Within r2SCAN, intermetallic Nb$_2$PtCu in I4/mmm is found to have a bulk resistivity × MFP, basal plane of 6.843 10⁻¹⁶ Ω m² and a ρλ figure of merit for c-axis transport of 12.84 10⁻¹⁶ Ω m². Within r2SCAN, intermetallic ZrGaAl$_2$ in I4/mmm is found to have a bulk resistivity × MFP, basal plane of 14.95 10⁻¹⁶ Ω m² and a ρλ figure of merit for c-axis transport of 17.56 10⁻¹⁶ Ω m². Within PBEsol, SrCa3Li2 in P4mm is found to have a bulk resistivity × MFP, basal plane of 18.95 10⁻¹⁶ Ω m², a ρλ figure of merit for c-axis transport of 16.10 10⁻¹⁶ Ω m², a ν$_{VRH}$ of 0.270, a polycrystalline longitudinal sound velocity of 4.031 km/s, a S-wave velocity of the polycrystalline material of 2.264 km/s and a Debye temperature from elastic wave velocities of 227.4 K. Within PBEsol, intermetallic TaNb$_2$Pt$_3$ in P4/mmm is found to have a bulk resistivity × MFP, basal plane of 7.955 10⁻¹⁶ Ω m², a ρλ figure of merit for c-axis transport of 9.234 10⁻¹⁶ Ω m², a ν$_{VRH}$ of 0.290, a polycrystalline longitudinal sound velocity of 5.098 km/s, a S-wave velocity of the polycrystalline material of 2.771 km/s and a Debye temperature from elastic wave velocities of 366.3 K. Within r2SCAN, Pd$_2$AsTe in P$\bar{6}$m2 is found to have a bulk resistivity × MFP, basal plane of 11.63 10⁻¹⁶ Ω m² and a ρλ figure of merit for c-axis transport of 9.807 10⁻¹⁶ Ω m². Within r2SCAN, Hf2MoRu in P4/mmm is found to have a bulk resistivity × MFP, basal plane of 6.933 10⁻¹⁶ Ω m² and a ρλ figure of merit for c-axis transport of 9.377 10⁻¹⁶ Ω m². Within PBEsol, TiAlC$_2$ (titanium aluminum carbide) in P4/mmm (lattice fixed to that of HfAlC$_2$) is found to have a bulk resistivity × MFP, basal plane of 9.554 10⁻¹⁶ Ω m² and a ρλ figure of merit for c-axis transport of 7.419 10⁻¹⁶ Ω m². Within PBEsol, alpha-Zr in P63/mmc is found to have a bulk resistivity × MFP, basal plane of 14.91 10⁻¹⁶ Ω m² and a ρλ figure of merit for c-axis transport of 9.520 10⁻¹⁶ Ω m². MgYAg$_2$Si$_2$ (magnesium yttrium silver silicide) in P$\bar{3}$m1 was studied in PBEsol, where its bulk resistivity × MFP, basal plane equals 17.56 10⁻¹⁶ Ω m², its ρλ figure of merit for c-axis transport equals 11.64 10⁻¹⁶ Ω m², its ν$_{VRH}$ equals 0.284, its polycrystalline longitudinal sound velocity equals 5.131 km/s, its S-wave velocity of the polycrystalline material equals 2.817 km/s and its Debye temperature from elastic wave velocities equals 355.5 K. MgVN$_2$ (magnesium vanadium nitride) in R$\bar{3}$m was studied in r2SCAN, where its bulk resistivity × MFP, basal plane equals 6.244 10⁻¹⁶ Ω m² and its ρλ figure of merit for c-axis transport equals 35.54 10⁻¹⁶ Ω m². Within PBEsol, W$_2$Ge (tungsten germanide) in P$\bar{3}$m1 is found to have a bulk resistivity × MFP, basal plane of 12.95 10⁻¹⁶ Ω m² and a ρλ figure of merit for c-axis transport of 6.018 10⁻¹⁶ Ω m². TiAl3-type TaPd$_3$ was studied in PBEsol, where its bulk resistivity × MFP, basal plane equals 13.99 10⁻¹⁶ Ω m² and its ρλ figure of merit for c-axis transport equals 16.99 10⁻¹⁶ Ω m². Within r2SCAN, intermetallic NiCu$_3$ in I4/mmm is found to have a bulk resistivity × MFP, basal plane of 8.670 10⁻¹⁶ Ω m² and a ρλ figure of merit for c-axis transport of 7.388 10⁻¹⁶ Ω m². intermetallic TiZnGa$_2$ in P4/mmm was studied in r2SCAN, where its bulk resistivity × MFP, basal plane equals 14.61 10⁻¹⁶ Ω m² and its ρλ figure of merit for c-axis transport equals 14.17 10⁻¹⁶ Ω m². Rh in R$\bar{3}$m was studied in r2SCAN, where its bulk resistivity × MFP, basal plane equals 4.005 10⁻¹⁶ Ω m² and its ρλ figure of merit for c-axis transport equals 4.367 10⁻¹⁶ Ω m². Within PBEsol, intermetallic Zr$_2$ZnAl in I4/mmm is found to have a bulk resistivity × MFP, basal plane of 9.045 10⁻¹⁶ Ω m², a ρλ figure of merit for c-axis transport of 21.60 10⁻¹⁶ Ω m², a ν$_{VRH}$ of 0.321, a polycrystalline longitudinal sound velocity of 5.208 km/s, a S-wave velocity of the polycrystalline material of 2.676 km/s and a Debye temperature from elastic wave velocities of 338.8 K. Within r2SCAN, VTiCN in R3m is found to have a bulk resistivity × MFP, basal plane of 8.075 10⁻¹⁶ Ω m² and a ρλ figure of merit for c-axis transport of 14.69 10⁻¹⁶ Ω m². GaSi$_2$Ge in R3m was studied in r2SCAN, where its bulk resistivity × MFP, basal plane equals 10.73 10⁻¹⁶ Ω m² and its ρλ figure of merit for c-axis transport equals 5.002 10⁻¹⁶ Ω m². AgInAu2Sn2 in R3m was studied in PBEsol, where its bulk resistivity × MFP, basal plane equals 13.50 10⁻¹⁶ Ω m², its ρλ figure of merit for c-axis transport equals 14.72 10⁻¹⁶ Ω m², its ν$_{VRH}$ equals 0.423, its polycrystalline longitudinal sound velocity equals 3.095 km/s, its S-wave velocity of the polycrystalline material equals 1.127 km/s and its Debye temperature from elastic wave velocities equals 134.4 K. Within PBEsol, intermetallic Ru$_2$InSn in P4/mmm is found to have a bulk resistivity × MFP, basal plane of 12.17 10⁻¹⁶ Ω m², a ρλ figure of merit for c-axis transport of 11.81 10⁻¹⁶ Ω m², a ν$_{VRH}$ of 0.295, a polycrystalline longitudinal sound velocity of 5.277 km/s, a S-wave velocity of the polycrystalline material of 2.843 km/s and a Debye temperature from elastic wave velocities of 373.9 K. Y2PdRh in P4/mmm was studied in PBEsol, where its bulk resistivity × MFP, basal plane equals 10.99 10⁻¹⁶ Ω m², its ρλ figure of merit for c-axis transport equals 10.75 10⁻¹⁶ Ω m², its ν$_{VRH}$ equals 0.356, its polycrystalline longitudinal sound velocity equals 4.398 km/s, its S-wave velocity of the polycrystalline material equals 2.078 km/s and its Debye temperature from elastic wave velocities equals 256.2 K. intermetallic RuIn$_2$ in P4/mmm was studied in PBEsol, where its bulk resistivity × MFP, basal plane equals 10.44 10⁻¹⁶ Ω m² and its ρλ figure of merit for c-axis transport equals 14.54 10⁻¹⁶ Ω m². Within PBEsol, intermetallic Sc$_2$Ag$_3$ in I4/mmm is found to have a bulk resistivity × MFP, basal plane of 12.93 10⁻¹⁶ Ω m², a ρλ figure of merit for c-axis transport of 12.86 10⁻¹⁶ Ω m² and a ν$_{VRH}$ of 0.365. Within PBEsol, intermetallic NbAuAl in P$\bar{6}$m2 is found to have a bulk resistivity × MFP, basal plane of 14.49 10⁻¹⁶ Ω m² and a ρλ figure of merit for c-axis transport of 18.65 10⁻¹⁶ Ω m². intermetallic Ti$_2$TaAl$_3$ in P$\bar{3}$m1 was studied in PBEsol, where its bulk resistivity × MFP, basal plane equals 17.24 10⁻¹⁶ Ω m², its ρλ figure of merit for c-axis transport equals 14.10 10⁻¹⁶ Ω m², its ν$_{VRH}$ equals 0.295, its polycrystalline longitudinal sound velocity equals 5.798 km/s, its S-wave velocity of the polycrystalline material equals 3.123 km/s and its Debye temperature from elastic wave velocities equals 411.7 K. Within PBEsol, intermetallic SrAu$_2$MgSn in I$\bar{4}$m2 is found to have a bulk resistivity × MFP, basal plane of 12.40 10⁻¹⁶ Ω m², a ρλ figure of merit for c-axis transport of 15.17 10⁻¹⁶ Ω m², a ν$_{VRH}$ of 0.374, a polycrystalline longitudinal sound velocity of 3.240 km/s, a S-wave velocity of the polycrystalline material of 1.454 km/s and a Debye temperature from elastic wave velocities of 170.1 K. intermetallic YNi$_2$Al in P4/mmm (lattice fixed to that of ScNi$_2$Al) was studied in r2SCAN, where its bulk resistivity × MFP, basal plane equals 8.984 10⁻¹⁶ Ω m² and its ρλ figure of merit for c-axis transport equals 7.325 10⁻¹⁶ Ω m². Mo in Im$\bar{3}$m (-3% uniaxial strain parallel to [001]) was studied in r2SCAN, where its bulk resistivity × MFP, basal plane equals 6.186 10⁻¹⁶ Ω m², its ρλ figure of merit for c-axis transport equals 5.980 10⁻¹⁶ Ω m², its strain energy per atom equals 19.21 meV atom⁻¹ and its uniaxial stress σ (positive in tension) equals -13.12 GPa. intermetallic Sc$_2$HfPd in P4/mmm was studied in r2SCAN, where its bulk resistivity × MFP, basal plane equals 7.617 10⁻¹⁶ Ω m² and its ρλ figure of merit for c-axis transport equals 19.85 10⁻¹⁶ Ω m². Within PBEsol, In$_3$P$_2$As in P$\bar{3}$m1 is found to have a bulk resistivity × MFP, basal plane of 10.88 10⁻¹⁶ Ω m², a ρλ figure of merit for c-axis transport of 10.46 10⁻¹⁶ Ω m², a ν$_{VRH}$ of 0.301, a polycrystalline longitudinal sound velocity of 4.508 km/s, a S-wave velocity of the polycrystalline material of 2.407 km/s and a Debye temperature from elastic wave velocities of 289.8 K. Within MGGAC, fcc Ir in Fm$\bar{3}$m (-1.5% uniaxial strain parallel to [111]) is found to have a bulk resistivity × MFP, basal plane of 3.756 10⁻¹⁶ Ω m² and a ρλ figure of merit for c-axis transport of 3.869 10⁻¹⁶ Ω m². intermetallic Zr$_2$W$_3$Al in R$\bar{3}$m was studied in PBEsol, where its bulk resistivity × MFP, basal plane equals 8.644 10⁻¹⁶ Ω m², its ν$_{VRH}$ equals 0.324, its polycrystalline longitudinal sound velocity equals 4.981 km/s, its S-wave velocity of the polycrystalline material equals 2.539 km/s and its Debye temperature from elastic wave velocities equals 324.7 K.